Computed values

Crystal, System, Theory, Remark, "Core-level O 1s binding energy (from the vacuum level of the adsorbate-free surface, calibrated to one measured line) [eV]"
"Si₀.₅Ge₀.₅(100) slab with one Si-bound OH and one Ge-bound H per dimer, alternating between the two sides of the row", "surface O atom (bonded to H, and to Al of the adsorbate; accepting an H bond from O; 0.9 Å above the adsorbate-free surface's top heavy atom) beside reacted AlEt3 (split into C4H11AlO (with OH from the slab, with no bond to the surface) and C2H5 (on Si)), coverage 0.82 per nm²", PBEsol ΔSCF on r2SCAN+rVV10 geometries, "its lab check passed, but had no case like this; one random arrangement of the alloy; other products may be lower", 536.35
pristine (0001) facet of β-phase Si₃N₄, "O atom (bonded to C, and to Si of the surface) of intact adsorbed HCOOH, coverage 0.67 per nm²", HSE06 ΔSCF on r2SCAN+rVV10 geometries, "its lab check passed, but had no case like this; the surface is metastable, as it has a lower form; at best metastable, as a reacted form is lower", 537.43